Simulation summary

Task: estimate the LAK on r²SCAN geometries result for a Ga atom (bonded to 5 O; 2.45 Å from the defect) at interstitial H (charge +1; as a hydroxyl; nearest metals Zn at 2.4 Å, Ga at 2.4 Å, Ga at 2.6 Å, Zn at 2.6 Å and Ga at 2.8 Å) in amorphous Ga-Zn-O with Ga:Zn = 2:1 (remark: such values missed their lab check; a learned potential made the glass; includes a lasting rearrangement of the glass).
Answer: quadrupole coupling C_Q of ⁷¹Ga 5.7 MHz

Q: What does HSE06 on r²SCAN geometries give for a Ga atom (bonded to 4 O; 3.80 Å from the defect) at an O vacancy holding one H (charge -1; as H on metal; the missing O was bonded to 1 In and 2 Zn; nearest metals Zn at 1.6 Å, Zn at 1.8 Å, In at 1.8 Å, In at 2.8 Å and Zn at 2.8 Å) in amorphous In-Ga-Zn oxide (In:Ga:Zn = 1:1:4) (remark: such values missed their lab check; a learned potential made the glass; metals trap two of the electrons, and in HSE06 such forms are almost never as stable as charge +1)?
A: The quadrupole coupling C_Q of ⁷¹Ga is 16.0 MHz.

Task: estimate the r²SCAN with semicore states result for a Ga atom (bonded to 4 O at 1.81 to 1.87 Å) in amorphous Ga-Zn oxide (Ga:Zn = 5:1) (defect-free, quenched sample 4) (remark: such values missed their lab check; a learned potential made the glass).
Answer: quadrupole coupling C_Q of ⁷¹Ga 14.2 MHz

Q: What does HSE06 on r²SCAN geometries give for a Ga atom (neighbours O at 1.83, 1.85 and 1.90 Å; H at 1.57 Å; nearest metal Ga at 3.04 Å; 1.57 Å from the defect) at an O vacancy holding one H (charge -1; as H on metal; the missing O was bonded to 2 In and 2 Ga; nearest metals In at 1.9 Å, Ga at 1.9 Å, Ga at 2.1 Å, In at 2.6 Å and Ga at 3.5 Å) in amorphous In-Ga oxide (In:Ga = 2:1) (remark: such values missed their lab check; a learned potential made the glass; metals trap two of the electrons, and in HSE06 such forms are almost never as stable as charge +1; the sign means little, as η is near 1)?
A: The quadrupole coupling C_Q of ⁷¹Ga is 11.5 MHz and the field-gradient asymmetry η is 0.96.

Task: estimate the LAK on r²SCAN geometries result for a Ga atom (bonded to 4 O at 1.80 to 1.91 Å) (the 2nd highest in coupling of 3 such) in amorphous In-Ga-O with In:Ga = 1:2 (pristine, quenched model 7) (remark: such values missed their lab check; a learned potential made the glass).
Answer: quadrupole coupling C_Q of ⁷¹Ga 15.6 MHz

Task: estimate the HSE06 on r²SCAN geometries result for a Ga atom (bonded to 4 O; 3.18 Å from the defect) at interstitial H (charge +1; as a hydroxyl; nearest metals Zn at 2.4 Å, Zn at 2.5 Å, Zn at 2.7 Å, Zn at 2.8 Å and Ga at 3.1 Å) in In-Ga-Zn oxide (amorphous, 3:1:2 metal atomic ratio) (remark: such values missed their lab check; a learned potential made the glass).
Answer: quadrupole coupling C_Q of ⁷¹Ga 23.7 MHz

Task: estimate the LAK on r²SCAN geometries result for a Ga atom (bonded to 4 O at 1.79 to 1.98 Å) in amorphous Ga-Zn-O with Ga:Zn = 1:1 (pristine, quenched model 5) (remark: such values missed their lab check; a learned potential made the glass).
Answer: quadrupole coupling C_Q of ⁷¹Ga -25.6 MHz

Q: What does r²SCAN with semicore states give for a Ga atom (bonded to 5 O at 1.90 to 1.93 Å) in amorphous In-Ga oxide (In:Ga = 1:5) (defect-free, quenched sample 4) (remark: such values missed their lab check; a learned potential made the glass)?
A: The quadrupole coupling C_Q of ⁷¹Ga is 22.1 MHz.